DFT results

With RPBE//rev-vdW-DF2, we obtain for Mo(PhEt)2 adsorbed on Mo(110) precovered with 9.1 CO per nm² (1.75 nm² cell, PhEt: ethylbenzene) (remark: the same calculation in rev-vdW-DF2 missed its lab check on clean surfaces; includes a transfer of charge that depends on the cell, and is probably overstated) an E_ad (negative = bound) of -0.91 eV.